Simulation summary

| Crystal | Space group | Functional | Result |
|---|---|---|---|
| Ge3 O8 Sr2 | P21/c | r2SCAN shifted to the HSE06 gap | RI at 589 nm (along b) 1.69; refractive index at 589 nm normal to the bc plane 1.70; c-axis refractive index at 589 nm 1.75 |
| Cu1 F6 Ga1 K1 | P21/c | r2SCAN shifted to the HSE06 gap | index of refraction at 589 nm along a principal axis tilted 4° from a 1.42; RI at 589 nm (along b) 1.43; 589 nm index of refraction with vibration direction nearly normal to (001) 1.46 |
| C14H12ClCuN2O4 | C2/c | r2SCAN+rVV10 shifted to the HSE06 gap | index of refraction at 589 nm along a principal axis tilted 23° from a 1.60; RI at 589 nm (along b) 1.95; 589 nm refractive index for polarization 38° off the c-axis 2.14 |
| Cr2 O7 Sr1 | P42/nmc | r2SCAN shifted to the HSE06 gap | n_⊥c (λ = 589 nm) 2.15; c-axis refractive index at 589 nm 2.11 |
| Cl6 Cu1 K1 V1 | C2 | r2SCAN+U+rVV10 shifted to the HSE06 gap | 589 nm refractive index for polarization 33° off the c-axis 1.75; index of refraction at 589 nm along a principal axis tilted 37° from a 1.93; RI at 589 nm (along b) 1.96 |
| SrTi(AsO4)2 | C2/m | r2SCAN shifted to the HSE06 gap | RI at 589 nm (along b) 1.85; 589 nm refractive index for polarization 27° off the c-axis 1.87; index of refraction at 589 nm along a principal axis tilted 31° from a 1.91 |
| Cl3 K1 Mn1 | Pnma | r2SCAN+U shifted to the HSE06 gap | RI at 589 nm (along a) 1.73; RI at 589 nm (along b) 1.75; c-axis refractive index at 589 nm 1.74 |
| (C8H14N2)Cl2 | P-1 | r2SCAN+rVV10 shifted to the HSE06 gap | index of refraction at 589 nm along a principal axis tilted 35° from a 1.61; n(589 nm) at 21° from the b axis 1.83; 589 nm refractive index for polarization 30° off the c-axis 1.88 |